First-principles data

crystal & system & method & remark & transition level above valence band of amorphous Y2O3 (+2/+1) [eV] \\
\hline
near-interfacial V_O in an amorphous Y$_{2}$O$_{3}$/SiO$_{2}$ bilayer, both layers amorphous & at a depth of 0.2 Å in amorphous SiO$_{2}$ from interface 1, with 2 Si and 1 Y nearest neighbors & r2SCAN meta-GGA & one site in one model; a metastable level in HSE06; not converged with the cell's size; the same calculation in HSE06 missed its lab check & 1.24 \\